First-principles data

According to optB88-vdW//rev-vdW-DF2, Ru(tmm)(CO)3 adsorbed on Ru(0001) (tmm: trimethylenemethane) (remark: the same calculation in rev-vdW-DF2 missed its lab check on binding energies; some starts fell apart, so it may be short-lived) has an adsorption Gibbs free energy ΔG_ads(T, p) at T = 200 °C and p = 10 Pa, harmonic approximation of -1.89 eV, an adsorption Gibbs free energy ΔG_ads(T, p) at T = 300 °C and p = 10 Pa, harmonic approximation of -1.59 eV and an adsorption Gibbs free energy ΔG_ads(T, p) at T = 400 °C and p = 10 Pa, harmonic approximation of -1.30 eV.
At the optB88-vdW//rev-vdW-DF2 level, CH4 adsorbed on Si-terminated hexagonal MoSi2(10-11) (remark: the same calculation in rev-vdW-DF2 missed its lab check on binding energies) shows an adsorption Gibbs free energy ΔG_ads(T, p) at T = 200 °C and p = 10 Pa, harmonic approximation of 0.61 eV, an adsorption Gibbs free energy ΔG_ads(T, p) at T = 300 °C and p = 10 Pa, harmonic approximation of 0.76 eV and an adsorption Gibbs free energy ΔG_ads(T, p) at T = 400 °C and p = 10 Pa, harmonic approximation of 0.91 eV.
At the optB88-vdW//rev-vdW-DF2 level, SiCl4 on Mo(110) (remark: the same calculation in rev-vdW-DF2 missed its lab check on binding energies) shows an adsorption Gibbs free energy ΔG_ads(T, p) at T = 200 °C and p = 10 Pa, harmonic approximation of 0.48 eV, an adsorption Gibbs free energy ΔG_ads(T, p) at T = 300 °C and p = 10 Pa, harmonic approximation of 0.71 eV and an adsorption Gibbs free energy ΔG_ads(T, p) at T = 400 °C and p = 10 Pa, harmonic approximation of 0.94 eV.